Calculations on cubic perovskite LaAlO₃ with DFT (r2SCAN) yield a CBM effective mass of 0.59 m_0.

Calculations on Au1 N5 O14 (P2₁/c) with r²SCAN+rVV10 yield a CBM effective mass of 15.00 m_0.

With r²SCAN+U, we obtain for mercury cobalt plutonium oxide (HgCoPu₂O₈) (Cmmm) a CBM effective mass of 4.20 m_0.

With r²SCAN+rVV10, we obtain for C₂₂H₃₄MnN₆O₁₂ (P1̄) a CBM effective mass of 7.50 m_0.

Calculations on H1 O6 Os1 Sr2 (P1) with DFT (r2SCAN) yield a CBM effective mass of 3.20 m_0.

With r²SCAN+rVV10, we obtain for I2 Pb4 Te3 (C2/m) a CBM effective mass of 0.30 m_0.

Calculations on rubidium copper bismuth arsenide (Rb₄Cu₂BiAs) (Amm2) with r²SCAN+rVV10 yield a CBM effective mass of 0.29 m_0.

With r²SCAN+U, we obtain for rutile-type FeF₂ a CBM effective mass of 0.53 m_0.

With DFT (r2SCAN), we obtain for Ge1 Li2 Se4 Si1 (Pmn2₁) a CBM effective mass of 0.46 m_0.

With r²SCAN+rVV10, we obtain for Tm₂(C₂O₄)₃·6H₂O (P1̄) a CBM effective mass of 6.70 m_0.

Calculations on magnesium vanadium oxide (Mg₂V₂O₇) (C2/m) with DFT (r2SCAN) yield a CBM effective mass of 3.10 m_0.

With r²SCAN+rVV10, we obtain for Tl4SiSe4 (C2/c) a CBM effective mass of 0.61 m_0.

With r²SCAN+rVV10, we obtain for rubidium yttrium plutonium telluride (Rb₃Y₂PuTe₆) (C2/m) a CBM effective mass of 15.00 m_0.

With r²SCAN+rVV10, we obtain for C₂₀H₃₂CdN₄O₆S₂ (P1̄) a CBM effective mass of 18.00 m_0.

With DFT (r2SCAN), we obtain for Ag2ZnAuF6 (P-1) a CBM effective mass of 3.50 m_0.

With r²SCAN+rVV10, we obtain for C₁₆H₂₄Cl₄CuN₂ (C2) a CBM effective mass of 32.00 m_0.

With r²SCAN+U, we obtain for bismuth zinc iron oxide (Bi₆Zn₃Fe₄O₂₄) (P1̄) a CBM effective mass of 0.32 m_0.

With DFT (r2SCAN), we obtain for lithium yttrium molybdenum oxide (LiYMo₂O₈) (I4̄) a CBM effective mass of 3.00 m_0.

Calculations on lanthanum neptunium oxide (La₂NpO₆) (C2/m) with DFT (r2SCAN) yield a CBM effective mass of 11.00 m_0.

Calculations on Cu2NiF9 (C2) with r²SCAN+U yield a CBM effective mass of 11.00 m_0.

With r²SCAN+U, we obtain for O8 Si2 V3 (Pc) a CBM effective mass of 13.00 m_0.

With r²SCAN+U, we obtain for thallium tungsten molybdenum oxide (Tl₂W₃MoO₁₂) (C2/m) a CBM effective mass of 0.98 m_0.

With r²SCAN+rVV10, we obtain for cesium copper technetium bromide (CsCuTcBr₆) (P312) a CBM effective mass of 6.00 m_0.

With DFT (r2SCAN), we obtain for KMg2AlF8 (C2/m) a CBM effective mass of 0.59 m_0.